When am-TaN (without spin, neighbours within 0.45 Å of the summed covalent radii) is calculated with r²SCAN (remark: a learned potential made the glass), the mean N-Ta distance is 2.18 Å and the average Ta-Ta interatomic distance between neighbors is 3.17 Å.